{"compound": "TiN(111) with a full monolayer of O at the next-layer N lattice sites and 1/3 ML H bonded to O", "system": "reaction O-H* + RuCp2 → O-Ru(C5H5)* + CpH (RuCp2 = bis(cyclopentadienyl)ruthenium), 0.93 nm² periodic slab, gas held at 10 Pa", "method": "transition-state theory on optB88-vdW//r²SCAN+rVV10", "remark": "r2SCAN+rVV10 missed its lab check on sticking probabilities; the path was followed in a higher electronic state", "Arrhenius activation energy Ea with the adsorbed state as initial state, T = 250 °C [eV]": 2.13, "log10 of the forward rate constant from the adsorbed state (s⁻¹) at 250 °C": -7.5, "log kb (base 10, backward reaction, s⁻¹) at 250 °C": 9.4, "lg of the reactive collision probability at the surface at 250 °C": -15.5}
{"compound": "methylated amorphous SiO2 (a model of SiOCH), with 2.8 Si-CH3 and 1.4 OH per nm², carrying the product of O-H* + Ru(C6H6)(chd) → O-Ru(C6H6)(chd·H)*", "system": "reaction Ru(C6H6)(chd·H)* + H2 → Ru(chd·H)(H2)* + C6H6 (with further changes of bonds), 1.45 nm² periodic slab, gas held at 10 Pa", "method": "transition-state theory on r²SCAN+rVV10", "remark": "not checked against measurements; a lower path may exist; one patch of a glass that a learned potential made; the slab may have a lower form", "Arrhenius activation energy Ea with the adsorbed state as initial state, T = 250 °C [eV]": 1.15, "lg(A/s⁻¹) for the forward reaction of the adsorbed reactant, T = 250 °C": 12.2, "log10 of the forward rate constant from the adsorbed state (s⁻¹) at 250 °C": 1.2, "lg of the reactive collision probability at the surface at 250 °C": -11.9}
{"compound": "a-Al₂O₃ slab with 7.2 surface OH per nm²", "system": "reaction [C6H5O]* + MoCl5 → Cl* + [C6H5O]MoCl4 at a full inhibitor layer of phenol (bound by phenol + OH* → C6H5O* + H2O; 3.6 per nm²), less one molecule per cell,, 1.11 nm² periodic slab, gas held at 10 Pa", "method": "transition-state theory on HSE06-D3(BJ)//r²SCAN+rVV10", "remark": "not checked against measurements; from a constrained structure, not a true saddle; one patch of a glass that a learned potential made; the products lie above the transition state; the slab has a lower form; with estimated vibrations", "Arrhenius activation energy Ea with the adsorbed state as initial state, T = 400 °C [eV]": 1.20, "log10 of the forward rate constant from the adsorbed state (s⁻¹) at 400 °C": 4.2, "lg of the reactive collision probability at the surface at 400 °C": -2.2}
{"compound": "amorphous Si₃N₄ surface with 4.3 NH₂ nm⁻² and 4.3 NH nm⁻²", "system": "reaction N-H* + Ru(tmm)(CO)3 → N-Ru(CO)3(tmm·H)* (Ru(tmm)(CO)3 = tricarbonyl(trimethylenemethane)ruthenium) at a full inhibitor layer of HCOOH (bound by HCOOH + NH2* → CHO2* + NH3; 4.3 per nm²), 1.16 nm² periodic slab, gas held at 10 Pa", "method": "transition-state theory on r²SCAN+rVV10", "remark": "not checked against measurements; from a constrained structure, not a true saddle; its edge-sharing tetrahedra may be unusually reactive; one patch of a glass that a learned potential made; the slab has a lower form; the true top may be higher; with estimated vibrations", "Arrhenius activation energy Ea with the adsorbed state as initial state, T = 250 °C [eV]": 1.42, "lg(A/s⁻¹) for the forward reaction of the adsorbed reactant, T = 250 °C": 13.2, "log10 of the forward rate constant from the adsorbed state (s⁻¹) at 250 °C": -0.5, "log kb (base 10, backward reaction, s⁻¹) at 250 °C": 3.5, "log10(r_fwd / s⁻¹) per site at 250 °C, reverse reaction neglected": -9.0}
{"compound": "a-HfO₂ slab with 6.7 surface OH per nm²", "system": "reaction Hf(NEtMe)4 → HfC12H32N4(H)* (in which the surface's O-H bond parts, with what it took from the surface in brackets; Hf(NEtMe)4 = tetrakis(ethylmethylamido)hafnium) at a full inhibitor layer of acetic acid (bound by AcOH + OH* → C2H3O2* + H2O; 6.7 per nm²), less one molecule per cell,, 1.19 nm² periodic slab, gas held at 10 Pa", "method": "transition-state theory on HSE06-D3(BJ)//r²SCAN+rVV10", "remark": "not checked against measurements; crowded by its periodic images; one patch of a glass that a learned potential made; with estimated vibrations", "Arrhenius activation energy Ea with the adsorbed state as initial state, T = 250 °C [eV]": 0.96, "log10 of the forward rate constant from the adsorbed state (s⁻¹) at 250 °C": 3.9, "log10(r_fwd / s⁻¹) per site at 250 °C, reverse reaction neglected": -8.0}
{"compound": "clean Ru(0001)", "system": "reaction RuCp2 → C10H9Ru* + H* (by C-H scission; RuCp2 = bis(cyclopentadienyl)ruthenium) at a full inhibitor layer of trimethoxy(propyl)silane (bound by Si(nPr)(OMe)3 → SiC6H15O3* + ½ H2; 1.9 per nm²), 1.57 nm² periodic slab, gas held at 10 Pa", "method": "transition-state theory on r²SCAN+rVV10", "remark": "not checked against measurements; the inhibitors move aside, over an unknown barrier; with estimated vibrations", "Arrhenius activation energy Ea with the adsorbed state as initial state, T = 250 °C [eV]": 0.75, "lg(A/s⁻¹) for the forward reaction of the adsorbed reactant, T = 250 °C": 12.1, "log10 of the forward rate constant from the adsorbed state (s⁻¹) at 250 °C": 4.8, "log kb (base 10, backward reaction, s⁻¹) at 250 °C": 6.8, "lg of the reactive collision probability at the surface at 250 °C": -5.5}
{"compound": "clean W(110)", "system": "reaction MoCl5 → MoCl4* + Cl* at a full inhibitor layer of C6H6 (bound by C6H6 → C6H5* + ½ H2; 2.7 per nm²), 1.48 nm² periodic slab, gas held at 10 Pa", "method": "transition-state theory on rev-vdW-DF2//r²SCAN+rVV10", "remark": "not checked against measurements; each molecule is taken to wait as the bound ion; from a constrained structure, not a true saddle; the adsorbed precursor is ionized, so this holds only at about one per cell; the inhibitors move aside, over an unknown barrier; the rate leaves out the wait in a deeper state, so may be far too fast; the top may be a constrained point on the way into the layer; with estimated vibrations", "Arrhenius activation energy Ea with the adsorbed state as initial state, T = 400 °C [eV]": 1.36, "log10 of the forward rate constant from the adsorbed state (s⁻¹) at 400 °C": 2.5, "log10(r_fwd / s⁻¹) per site at 400 °C, reverse reaction neglected": -0.5}
{"compound": "clean Cu(111)", "system": "reaction Hf(OiPr)4 → Hf(OiPr)3* + OiPr* (Hf(OiPr)4 = tetraisopropoxohafnium) at a full inhibitor layer of acetylacetone (enol) (bound by Hacac → C5H7O2* + ½ H2; 2.7 per nm²), 1.48 nm² periodic slab, gas held at 10 Pa", "method": "transition-state theory on optB88-vdW//r²SCAN+rVV10", "remark": "not checked against measurements; an unconfirmed saddle; the inhibitors move aside, over an unknown barrier; with estimated vibrations", "Arrhenius activation energy Ea with the adsorbed state as initial state, T = 250 °C [eV]": 0.49, "log10 of the forward rate constant from the adsorbed state (s⁻¹) at 250 °C": 8.3, "log10(r_fwd / s⁻¹) per site at 250 °C, reverse reaction neglected": 3.5}
{"compound": "a-TiO₂ slab with 4.1 surface OH per nm²", "system": "reaction C4H12NOSi* + H2O → C4H13NOSi + OH* at a full inhibitor layer of bis(dimethylamino)dimethylsilane (bound by SiMe2(NMe2)2 + H* → SiC4H12N* + C2H7N; 2.0 per nm²), 1.46 nm² periodic slab, gas held at 10 Pa", "method": "transition-state theory on r²SCAN+rVV10", "remark": "this method missed its lab check on layers' densities and losses; a higher saddle may lie on the way; one patch of a glass that a learned potential made", "Arrhenius activation energy Ea with the adsorbed state as initial state, T = 250 °C [eV]": 1.03, "lg(A/s⁻¹) for the forward reaction of the adsorbed reactant, T = 250 °C": 12.3, "log10 of the forward rate constant from the adsorbed state (s⁻¹) at 250 °C": 2.3, "log kb (base 10, backward reaction, s⁻¹) at 250 °C": 4.5, "lg of the reactive collision probability at the surface at 250 °C": -7.7}
{"compound": "clean C54-TiSi₂(001)", "system": "reaction Ru(EtCp)(NC4H4) → C11H12NRu* + H* (by C-H scission; Ru(EtCp)(NC4H4) = (ethylcyclopentadienyl)(pyrrolyl)ruthenium), 1.57 nm² periodic slab, gas held at 10 Pa", "method": "transition-state theory on rev-vdW-DF2//r²SCAN+rVV10", "remark": "this method missed its lab check on sticking probabilities; its electronic state is in doubt; the adsorbed molecule has a nearly broken bond; the slab has a lower form", "Arrhenius activation energy Ea with the adsorbed state as initial state, T = 250 °C [eV]": 0.77, "log10 of the forward rate constant from the adsorbed state (s⁻¹) at 250 °C": 5.3}